With GGA-PBEsol, we obtain for Na6PBi (P-6m2) (+1.5% biaxial strain in the (0001) plane) a lattice parameter a of 5.260 Å, a lattice constant c of 9.177 Å, a D_calc of 2.854 g/cm^3, a mean nearest-neighbour distance of 2.959 Å, a smallest first-neighbour distance of bismuth of 3.037 Å and a longest Bi bond length in the first coordination shell of 3.473 Å.